| formula | space group | case | functional | remark | surface energy γ [J/m^2] |
|---|---|---|---|---|---|
| (0 1 0)-oriented Zr11Sn2Te3 surface | F222, orthorhombic | - | r2SCAN+rVV10 | - | 1.53 |
| ZnMo2O4 | Fd-3m | (311) surface | r2SCAN+U | - | 1.74 |
| (3 1 0)-oriented luzonite Ga3AlAs4 surface | - | - | r2SCAN | - | 0.94 |
| BiInS3 | Pnma | (001) surface | r2SCAN+rVV10 | - | 0.27 |
| YBi7Mo4O24 | P1 | (1-10) surface | r2SCAN | - | 0.55 |
| (1 0 0)-oriented KLaP2Se6 surface | P21/c, monoclinic | - | r2SCAN+rVV10 | - | 0.19 |
| Bi3NbO7 | C2221 | (110) surface | r2SCAN | perhaps lowered by a distortion | 0.57 |
| GaSnAsO6 | P312 | (10-12) surface | r2SCAN | may be polar | 1.42 |
| (0001)-oriented LiLuAl4C4 surface | P-3m1, trigonal | - | r2SCAN | - | 0.61 |
| (1 1 0)-oriented Be3MoN4 surface | Pmn21, orthorhombic | - | r2SCAN | - | 1.06 |
| (1 1 0)-oriented Dy2MgTa2WN6 surface | Cmcm, orthorhombic | - | r2SCAN | - | 2.33 |
| (1 0 0)-oriented SrPr3Te4 surface | Pm-3m, cubic | - | r2SCAN | - | 0.42 |
| ReN3 | Pmmn | (001) surface | r2SCAN | - | 0.07 |
| Ti4SiN3 | P-3m1 | (10-13) surface | r2SCAN | - | 1.83 |
| (1 0 0)-oriented Gd2Mn2Ni5Cu3 surface | P2/m, monoclinic | - | r2SCAN | - | 1.75 |
| (1 0 3)-oriented TiV3O surface | P4/mmm, tetragonal | - | PBEsol | perhaps lowered by a distortion | 3.81 |
| (1 0 0)-oriented Cs2ZrO3 surface | Cmcm, orthorhombic | - | r2SCAN+rVV10 | - | 0.46 |
| (0 1 1)-oriented perovskite SrRhO3 surface | Pnma, orthorhombic | - | r2SCAN | - | 1.29 |
| (0 0 1)-oriented Sn5S6 surface | C2/m, monoclinic | - | r2SCAN+rVV10 | - | 0.31 |
| GaGeSi3As | P212121 | (112) surface | r2SCAN | may be polar | 1.08 |
| (1 1 2)-oriented Ba3Au4Ga4 surface | Immm, orthorhombic | - | r2SCAN | - | 0.66 |
| (3 0 1)-oriented Pd5Zn2In2 surface | P4/mmm, tetragonal | - | r2SCAN | - | 1.09 |
| (1 1 1)-oriented PtSiP4 surface | P21/c, monoclinic | - | r2SCAN | - | 1.18 |
| (11-20)-oriented Ag2PdO3 surface | R32, rhombohedral | - | r2SCAN | may be polar | 0.81 |
| (10-11)-oriented CsNaY3(O2)F9 surface | P-6m2, hexagonal | - | r2SCAN+rVV10 | - | 0.78 |
| (0 1 0)-oriented NaCuSiS3 surface | Cc, monoclinic | - | r2SCAN | - | 0.36 |
| (0 1 0)-oriented Zn2SnSiN4 surface | Pmn21, orthorhombic | - | r2SCAN | - | 1.21 |
| (2 0 1)-oriented NaCa2Y2AsS4 surface | C2/m, monoclinic | - | r2SCAN+rVV10 | - | 0.79 |
| Cs2Sn2S3 | I213 | (301) surface | r2SCAN | perhaps lowered by a distortion | 0.32 |
| (20-21)-oriented LuPtSn surface | P-62m, hexagonal | - | r2SCAN | - | 1.26 |
| (0 0 1)-oriented Ga7AlSb4As4 surface | Pm, monoclinic | - | r2SCAN+rVV10 | - | 0.69 |
| (11-20)-oriented CsHg3Cd3GeAs3Se12 surface | R3, rhombohedral | - | r2SCAN+rVV10 | may be polar | 0.52 |